Simulation summary

quadruple perovskite Mn4Cu3CeO12 was studied in r2SCAN+U, where its shear modulus equals 87.3 GPa, its Young's modulus equals 230 GPa, its Poisson ratio equals 0.32, its density equals 6.28 g/cm³, its hydrostatic bulk modulus equals 213 GPa and its universal anisotropy index equals 0.13. Sb3Se4 (No. 166) was studied in r2SCAN+rVV10, where its states at Fermi level with spin-orbit coupling equals 0.44 per eV per atom. RbBiGeO4 (P21/m) was studied in r2SCAN, where its electrons per atom (filled shells, Ge 4s) equals 0.6, its band centre from the valence band top (filled shells, Ge 4s) equals -6.53 eV, its electrons per atom (filled shells, Ge 4p) equals 1.0, its band centre from the valence band top (filled shells, Ge 4p) equals -3.83 eV, its electrons per atom (filled shells, O 2p) equals 5.0 and its band centre from the valence band top (filled shells, O 2p) equals -2.20 eV. Within r2SCAN+rVV10, Ga2CaCl8 (No. 12) is found to have an electrons per atom (filled shells, Ga 4s) of 0.9, a band centre from the valence band top (filled shells, Ga 4s) of -7.53 eV, an electrons per atom (filled shells, Ga 4p) of 1.5, an electrons per atom (filled shells, Cl 3p) of 5.5 and a band centre from the valence band top (filled shells, Cl 3p) of -1.33 eV. Zn5Ag4La2 (No. 69) was studied in r2SCAN, where its reflectance (450 nm) equals 53 %, its reflectance (550 nm) equals 59 %, its reflectance (633 nm) equals 59 % and its reflectance (650 nm) equals 60 %. HgH (Fddd) was studied in r2SCAN+rVV10, where its mean Bader basin volume (Hg) equals 30.8 Å³ and its mean Bader basin volume (H) equals 9.7 Å³. Mg2CaSr8 (No. 12) was studied in r2SCAN, where its energy of formation equals 0.0 eV/atom. PdCa6O8 (No. 225) was studied in r2SCAN, where its elastic constant (C11) equals 226 GPa, its elastic constant (C12) equals 57.3 GPa and its elastic constant (C44) equals 61.3 GPa. Within r2SCAN, LiNpCu2P2 (P-3m1) is found to have a magnetisation of 0.51 T and a spin polarisation at Fermi level of 65 %. Within r2SCAN+rVV10, C11H9AgClN3S (No. 2) is found to have a volume of 11 Å³/atom. Cs2CrI4 (I4/mmm) was studied in r2SCAN+U+rVV10, where its mean Bader charge (Cs) equals 0.83 e, its mean Bader charge (Cr) equals 1.10 e and its mean Bader charge (I) equals -0.69 e. AgSe3 (No. 139) was studied in r2SCAN, where its nearest neighbours (Ag–Se) equals 2.76 Å and its nearest neighbours (Se–Se) equals 2.76 Å. CdCa2Rb3F9 (No. 164) was studied in HSE06, where its computed least direct gap equals 7.61 eV and its computed band gap with spin-orbit coupling equals 7.50 eV. CaIn2Sb2 (P63/mmc) was studied in r2SCAN+rVV10, where its band centre from the Fermi level (filled shells, Sb 5p) equals -2.93 eV. Within r2SCAN+rVV10, CeCsSiS4 (No. 62) is found to have a net moment of 0.1 μB/atom. Li2Sr2Ge3 (Cmcm) was studied in r2SCAN, where its reflectance (450 nm) equals 40 %, its reflectance (550 nm) equals 33 %, its reflectance (633 nm) equals 30 % and its reflectance (650 nm) equals 30 %.